DFT results

Compound; Case; Functional; Remark; Distance from the V atom to its nearest neighbour, O (charge -2) [Å]; Displacement of the V atom from the lattice site (charge -2) [Å]
tetragonal perovskite BaTiO3; vanadium replacing Ti; r2SCAN; the perfect host is probably unstable at 0 K; 2.05; 0.12